DFT results

Slip by 1/3[-12-10] on (10-10) in Zr [P63/mmc] (under 3% compressive strain along the plane's normal, counting the work against that constant stress) was studied in LDA on r2SCAN geometries (remark: not checked against measurements), where its unstable SFE with out-of-plane relaxation only equals 241 mJ/m².

Within r2SCAN, slip by 1/2[1-10] on (111) in ZnSe [F-43m] (in the shuffle set, with 10×10²⁰ free electrons per cm³) (remark: not checked against measurements) is found to have an unstable SFE with out-of-plane relaxation only of 711 mJ/m², a fraction of the full slip at which the generalized stacking fault energy peaks, relaxed only along the normal of 0.5 and a τ_max (relaxed only along the normal) of 5.82 GPa.

Within LDA on r2SCAN geometries, slip by 1/2[1-11] on the (110) plane in cubic CoAl [Pm-3m] (under 2% compressive biaxial strain in the plane) (remark: not checked against measurements) is found to have an unstable SFE with out-of-plane relaxation only of 1481 mJ/m² and a generalized stacking fault energy (GSFE) at the end of the slip path, relaxed only normal to the fault plane of 1366 mJ/m².

Slip by 1/3[-12-10] on the (10-10) plane in hexagonal CdS [P63mc] (between atomic planes 2.32 Å apart, under 3% compressive strain along the plane's normal, counting the work against that constant stress) was studied in PBEsol on r2SCAN geometries (remark: not checked against measurements), where its unstable SFE with out-of-plane relaxation only equals 562 mJ/m².

Within HSE06 on r2SCAN geometries, slip by 1/2[1-10] on the (111) plane in cubic ZnTe [F-43m] (in the shuffle set, with 2×10²⁰ free holes per cm³) (remark: not checked against measurements) is found to have an unstable stacking energy, atoms relaxed laterally as well as along the fault normal of 664 mJ/m².

Slip by 1/3[-12-10] on (10-10) in AlN [P63mc] (between atomic planes 1.78 Å apart, under 2% tensile biaxial strain in the plane) was studied in PBEsol on r2SCAN geometries (remark: not checked against measurements), where its unstable SFE with out-of-plane relaxation only equals 2700 mJ/m².

Within r2SCAN, slip by 1/6[11-2] on (111) in CdTe [F-43m] (in the glide set, under 3% compressive strain along the plane's normal, counting the work against that constant stress) (remark: not checked against measurements) is found to have an unstable SFE with out-of-plane relaxation only of 582 mJ/m², a fraction of the full slip at which the generalized stacking fault energy peaks, relaxed only along the normal of 0.5, a τ_max (relaxed only along the normal) of 7.29 GPa and a generalized stacking fault energy (GSFE) at the end of the slip path, relaxed only normal to the fault plane of 14.9 mJ/m².

Within HSE06 on r2SCAN geometries, slip by 1/2[1-10] on the (111) plane in cubic GaSb [F-43m] (in the shuffle set) (remark: not checked against measurements; the cell has little or no gap) is found to have an unstable stacking energy, atoms relaxed laterally as well as along the fault normal of 1028 mJ/m².

Slip by 1/6[11-2] on (111) in InAs [F-43m] (in the glide set, under 2% tensile biaxial strain in the plane) was studied in PBEsol on r2SCAN geometries (remark: not checked against measurements), where its unstable SFE with out-of-plane relaxation only equals 957 mJ/m² and its generalized stacking fault energy (GSFE) at the end of the slip path, relaxed only normal to the fault plane equals 41.3 mJ/m².

Glide by [001] on the (110) slip plane of cubic CuBe [Pm-3m] was studied in PBEsol on r2SCAN geometries (remark: not checked against measurements), where its unstable SFE with out-of-plane relaxation only equals 1219 mJ/m².

Slip by 1/2[1-11] on the (110) plane in cubic NiAl [Pm-3m] (under 3% compressive strain along the plane's normal, counting the work against that constant stress) was studied in LDA on r2SCAN geometries (remark: not checked against measurements), where its unstable SFE with out-of-plane relaxation only equals 1107 mJ/m² and its generalized stacking fault energy (GSFE) at the end of the slip path, relaxed only normal to the fault plane equals 970 mJ/m².

Slip by 1/2[1-10] on the (110) plane in cubic InP [F-43m] was studied in PBEsol on r2SCAN geometries (remark: not checked against measurements), where its unstable SFE with out-of-plane relaxation only equals 1130 mJ/m².

Glide by [001] on the (100) slip plane of cubic NiGa [Pm-3m] was studied in LDA on r2SCAN geometries (remark: not checked against measurements), where its unstable SFE with out-of-plane relaxation only equals 820 mJ/m².

Within LDA on r2SCAN geometries, slip by 1/3[-1-123] on the (11-22) plane in hexagonal Mg [P63/mmc] (remark: not checked against measurements) is found to have an unstable stacking energy, atoms relaxed laterally as well as along the fault normal of 406 mJ/m².

Slip by 1/3[2-1-10] on the (0001) plane in hexagonal Cd [P63/mmc] was studied in RPBE on r2SCAN geometries (remark: not checked against measurements), where its unstable SFE with out-of-plane relaxation only equals 68.3 mJ/m².

Slip by 1/2[110] on the (001) plane in cubic GaN [F-43m] (between atomic planes 1.12 Å apart) was studied in PBEsol on r2SCAN geometries (remark: not checked against measurements), where its unstable stacking energy, atoms relaxed laterally as well as along the fault normal equals 4590 mJ/m².

Slip by 1/3[2-1-10] on the (0001) plane in hexagonal SiC [P63mc] (4H polytype, in the shuffle set) was studied in r2SCAN (remark: not checked against measurements), where its unstable SFE with out-of-plane relaxation only equals 4288 mJ/m², its fraction of the full slip at which the generalized stacking fault energy peaks, relaxed only along the normal equals 0.5 and its τ_max (relaxed only along the normal) equals 44.87 GPa.

Within PBEsol on r2SCAN geometries, slip by [010] on (001) in NiSi [Pnma] (between atomic planes 0.93 Å apart, axes b < a < c) (remark: not checked against measurements) is found to have an unstable stacking energy, atoms relaxed laterally as well as along the fault normal of 1412 mJ/m².

Slip by 1/3[-12-10] on the (10-10) plane in hexagonal InN [P63mc] (between atomic planes 2.05 Å apart, with 10×10²⁰ free holes per cm³) was studied in HSE06 on r2SCAN geometries (remark: not checked against measurements; the cell has little or no gap), where its unstable SFE with out-of-plane relaxation only equals 1615 mJ/m².

Within r2SCAN, slip by 1/3[-1-123] on (11-22) in Hf [P63/mmc] (remark: not checked against measurements) is found to have an unstable SFE with out-of-plane relaxation only of 1318 mJ/m², a fraction of the full slip at which the generalized stacking fault energy peaks, relaxed only along the normal of 0.69 and a τ_max (relaxed only along the normal) of 12.49 GPa.

Slip by 1/2[1-10] on the (111) plane in cubic AlSb [F-43m] (in the shuffle set, under 2% tensile biaxial strain in the plane) was studied in r2SCAN (remark: not checked against measurements), where its unstable stacking energy, atoms relaxed laterally as well as along the fault normal equals 974 mJ/m² and its fractional slip displacement at the energy maximum, with lateral as well as normal relaxation equals 0.5.

Slip by 1/3[1-100] on (0001) in ZnO [P63mc] (in the glide set, under 2% compressive biaxial strain in the plane) was studied in LDA on r2SCAN geometries (remark: not checked against measurements), where its unstable SFE with out-of-plane relaxation only equals 1121 mJ/m² and its generalized stacking fault energy (GSFE) at the end of the slip path, relaxed only normal to the fault plane equals 36.5 mJ/m².

Within PBEsol on r2SCAN geometries, slip by 1/3[2-1-10] on the (01-11) plane in hexagonal ZrB2 [P6/mmm] (between atomic planes 1.45 Å apart) (remark: not checked against measurements) is found to have an unstable stacking energy, atoms relaxed laterally as well as along the fault normal of 3198 mJ/m².

Slip by 1/2[1-10] on (110) in TiC [Fm-3m] (under 3% tensile strain along the plane's normal, counting the work against that constant stress) was studied in LDA on r2SCAN geometries (remark: not checked against measurements), where its unstable SFE with out-of-plane relaxation only equals 2136 mJ/m².

Slip by 1/6[11-2] on the (111) plane in cubic Pt3Ti [Pm-3m] (between atomic planes 2.26 Å apart) was studied in r2SCAN (remark: not checked against measurements; this method probably overstates the magnetism; the energy rises all the way to the end), where its unstable SFE with out-of-plane relaxation only equals 610 mJ/m² and its fraction of the full slip at which the generalized stacking fault energy peaks, relaxed only along the normal equals 1.

Within LDA on r2SCAN geometries, slip by 1/6[11-2] on the (111) plane in cubic Pd [Fm-3m] (remark: not checked against measurements) is found to have an unstable SFE with out-of-plane relaxation only of 271 mJ/m² and a generalized stacking fault energy (GSFE) at the end of the slip path, relaxed only normal to the fault plane of 181 mJ/m².

Within LDA on r2SCAN geometries, slip by [010] on (100) in Ga2O3 [C2/m] (between atomic planes 1.82 Å apart, axes b < c < a) (remark: not checked against measurements) is found to have an unstable stacking energy, atoms relaxed laterally as well as along the fault normal of 1352 mJ/m².

Within RPBE on r2SCAN geometries, slip by 1/3[-12-10] on the (10-10) plane in hexagonal Os [P63/mmc] (under 2% compressive biaxial strain in the plane) (remark: not checked against measurements) is found to have an unstable stacking energy, atoms relaxed laterally as well as along the fault normal of 1234 mJ/m².

Within HSE06 on r2SCAN geometries, slip by 1/2[1-10] on (111) in C [Fd-3m] (in the shuffle set, with 10×10²⁰ free holes per cm³) (remark: not checked against measurements) is found to have an unstable stacking energy, atoms relaxed laterally as well as along the fault normal of 9477 mJ/m².

Slip by 1/2[1-10] on the (111) plane in cubic Si [Fd-3m] (in the shuffle set, with 10×10²⁰ free electrons per cm³) was studied in HSE06 on r2SCAN geometries (remark: not checked against measurements; the cell has little or no gap), where its unstable stacking energy, atoms relaxed laterally as well as along the fault normal equals 1535 mJ/m².

Glide by [100] on the (010) slip plane of tetragonal MoSi2 [I4/mmm] (between atomic planes 1.60 Å apart) was studied in LDA on r2SCAN geometries (remark: not checked against measurements), where its unstable SFE with out-of-plane relaxation only equals 2428 mJ/m².

Slip by 1/2[11-1] on the (112) plane in cubic CuPd [Pm-3m] was studied in RPBE on r2SCAN geometries (remark: not checked against measurements), where its unstable SFE with out-of-plane relaxation only equals 424 mJ/m² and its generalized stacking fault energy (GSFE) at the end of the slip path, relaxed only normal to the fault plane equals 177 mJ/m².